We ran DFT (PBEsol) on VWGe<sub>4</sub> [C2/m] ((100) biaxial strain, ε = -1.6%) and found that its average volume per atom is 14.3 A^3/atom.

When spinel Li<sub>2</sub>MoO<sub>4</sub> is calculated with DFT-LDA, the calculated band gap E<sub>g</sub> is 4.00 eV.

We ran HSE06 hybrid DFT on BaSr<sub>3</sub>SeTe<sub>3</sub> [Amm2] and found that its unit cell dimension a is 4.714 Å, its lattice parameter b is 13.40 Å, its c is 9.447 Å, its D<sub>calc</sub> is 4.796 g/cc, its mean nearest-neighbour distance is 3.284 Å and its d<sub>min</sub>(Ba–first shell) is 3.319 Å.

When SrPbPBr [Pmm2] is calculated with GW (G₀W₀@PBE), the strong-absorption onset (α = 10 μm⁻¹) is 2.400 eV, the reflectance (589 nm) is 23.43 %, the index of refraction at 589 nm is 2.874, the imaginary refractive index (589 nm) is 0.076, the index of refraction at 193 nm is 1.105 and the imaginary refractive index (193 nm) is 1.398.

We ran AM05 on NaLaIn2Cl6 [R3] and found that its calculated E<sub>g</sub> (direct) is 3.563 eV.

When La<sub>2</sub>OSeF<sub>2</sub> [R-3m] (under 12 GPa pressure) is calculated with HSE06 hybrid DFT, the calculated band gap E<sub>g</sub> is 4.03 eV.

We ran MACE-MPA-0 (machine-learned potential) on Co2Pd3 [C2/m] and found that its K<sub>0</sub> is 174 GPa.

When BaSrSn<sub>2</sub>F<sub>12</sub> [R-3m] is calculated with SevenNet-0 (machine-learned potential), the E<sub>f</sub> is -3.03 eV atom⁻¹.

When NiTa<sub>2</sub>Cl<sub>12</sub> [P-1] (ε_[100] = -2.4%, uniaxial) is calculated with rVV10 (remark: doubtful), the harmonic mean of the directional hole effective masses is 3.701 m0.

We ran DFT-LDA on YWO<sub>4</sub> [Cmmm] ((010) biaxial strain, ε = -1.5%) and found that its average volume per atom is 12.3 A^3/atom.

We ran vdW-DF3-opt1 on MgZnSeTe [R3m] (remark: without LO-TO splitting) and found that its highest optical phonon frequency at Γ is 308 cm⁻¹.

When ReO3-type AlF<sub>3</sub> is calculated with DFT (PBEsol), the D<sub>calc</sub> is 2.969 g/cc, the mean nearest-neighbour distance is 1.804 Å, the unit cell dimension a is 3.608 Å and the mean Al-site bond distance (CN = 6) is 1.804 Å. Experimentally, AlF3 (R-3c) has a density of 3.2 g/cm³.